Within r²SCAN+rVV10, SrGa4Te7 [Pmn21] is found to have a theoretical E_g of 1.4 eV. Within DFT (r2SCAN), tetragonal FeCo2Ga4 [I4/mmm, tetragonal] is found to have a Ga 4p orbital occupancy per atom of 2.3 and a Ga 4p-band center vs. E_F (occupied states) of -4.27 eV. V2OF5 [Pc] was studied in r²SCAN+U, where its electron density-of-states effective mass equals 5.1 mₑ, its N_c at 300 K equals 2.9e+20 per cm³, its CB1–CB2 separation within the CBM spin channel equals 0.08 eV, its energy distance to the bottom of the conduction band of opposite spin equals 1.11 eV, its m_h* equals 7.5 mₑ and its hole DOS effective mass equals 8.2 mₑ. rhombohedral AlGeTe [R-3m, rhombohedral] was studied in r²SCAN+rVV10 shifted to the HSE06 gap, where its refractive index perpendicular to the c axis at 589 nm equals 3.43 and its refractive index along the c axis at 589 nm equals 3.20. Within DFT (r2SCAN), monoclinic Sr6PtAu3 [P21/c, monoclinic] is found to have a Drude plasma frequency of 2.14 eV, an rms Fermi velocity ⟨v_F²⟩^(1/2) of 3.42 ×10⁵ m/s, a product of resistivity and mean free path of 39.5 ×10⁻¹⁶ Ω m², a minimum plasma energy ħω_p of 1.79 eV, a Drude plasma energy (maximum over directions) of 2.45 eV and a ρ_0λ along the best axis of 32.4 ×10⁻¹⁶ Ω m². Within r²SCAN+rVV10, monoclinic Ga3AsTeSe2 [Cm, monoclinic] is found to have a ΔE_hull of 27 meV/atom, a cohesive energy of 3.39 eV per atom, a ρ_calc of 5.31 g/cm3 and a formation enthalpy with spin-orbit coupling of -0.524 eV per atom. Within DFT (r2SCAN), orthorhombic HfZr2RhAu2Al3 [Amm2, orthorhombic] is found to have an interband ε_2 averaged over 800–2500 nm of 32. C11H8AuCl2N [Cc] was studied in r²SCAN+rVV10, where its average Bader volume per N atom equals 11.4 Å^3, its average Bader volume per H atom equals 6.1 Å^3, its average Bader volume per Au atom equals 19.6 Å^3, its average Bader volume per C atom equals 10.6 Å^3 and its average Bader volume per Cl atom equals 30.4 Å^3. rhombohedral Ba2HfIrO6 [R-3m, rhombohedral] was studied in DFT (r2SCAN), where its Drude plasma frequency equals 0.97 eV, its rms Fermi velocity ⟨v_F²⟩^(1/2) equals 1.23 ×10⁵ m/s, its product of resistivity and mean free path equals 71.8 ×10⁻¹⁶ Ω m², its minimum plasma energy ħω_p equals 0.75 eV, its Drude plasma energy (maximum over directions) equals 1.05 eV and its ρ_0λ along the best axis equals 61.5 ×10⁻¹⁶ Ω m². RbPr(CO3)2 [C2/c] was studied in r²SCAN shifted to the HSE06 gap, where its refractive index n (λ → ∞) equals 1.64, its optical dielectric constant equals 2.68, its n at 589 nm equals 1.65, its zero-frequency electronic birefringence Δn(0) equals 0.114, its birefringence value (Δn) at λ = 589 nm equals 0.119 and its reciprocal dispersive power equals 57. Within DFT (r2SCAN), orthorhombic Zn2TaN3 [Cmc21, orthorhombic] is found to have an average Bader volume per Zn atom of 10.8 Å^3, an average Bader volume per Ta atom of 11.7 Å^3 and an average Bader volume per N atom of 14.1 Å^3. Within DFT (r2SCAN), tetragonal FePd9Sb2 [P4/mmm, tetragonal] is found to have an enthalpy of formation of -0.3 eV per atom.